Simulation summary

Formula & System & Method & Remark & Result \\
\hline
reaction Mo((CH3)3CNH)((CH3)3CN)(NH2)* → Mo((CH3)3CNH)((CH3)3CN)(NH)* + H* on Mo/N-terminated β-Mo2N(001) & - & harmonic transition-state theory on RPBE//rev-vdW-DF2 & the program warned about an electronic state & 200 °C forward rate constant, log10(k/s⁻¹) 5.2; 300 °C forward rate constant, log10(k/s⁻¹) 6.7; 400 °C forward rate constant, log10(k/s⁻¹) 7.9 \\
Cl/W(110) at a coverage of 1.2 atoms/nm² & recoil ejection of Cl from the surface, kick along the outward normal to the Cl atom, which has 3 Cl-W bonds to the surface and is outermost, 0.85 nm² cell at 0 K, one trajectory after a recoil of 4.43 eV & r2SCAN molecular dynamics & - & ΔPE at 10.55 fs 0.63 eV; ΔPE at 23.26 fs 1.69 eV; ΔPE at 38.57 fs 2.58 eV; ΔPE at 54.12 fs 3.12 eV; ΔPE at 77.09 fs 3.54 eV; ΔPE at 103.72 fs 3.73 eV \\
proton-assisted ligand exchange of aqueous [HfCl(OH)$_{3}$(H$_{2}$O)$_{2}$] with Cl⁻ ([HfCl(OH)$_{3}$(H$_{2}$O)$_{2}$] + Cl⁻ + H⁺ ⇌ [HfCl$_{2}$(OH)$_{2}$(H$_{2}$O)$_{2}$] + H$_{2}$O) & - & r2SCAN-D4/SMD//B3LYP-D4 with 12 explicit outer waters & not checked against measurements, and ωB97M-V/SMD's mean absolute error on binding constants is 1.8 log units & decimal logarithm of the equilibrium constant K at 25 °C -2.4 \\
amorphous In-Ga-Zn oxide (In:Ga:Zn = 1:3:2) & O atom (neighbours Ga at 1.82 Å (which has 4 O), Ga at 1.91 Å (6 O), Zn at 2.00 Å (5 O)), defect-free, quenched sample 1, 1 eV broadening, energy scale calibrated to ZnO's measured peak & LAK with a full core hole on r2SCAN geometries & not checked against measurements; a learned potential made the glass & absolute height of the 1st of 2 peaks in the oxygen K-edge absorption spectrum 1.24 Mb; O K-edge XAS peak cross-section (peak 2 of 2) 0.60 Mb \\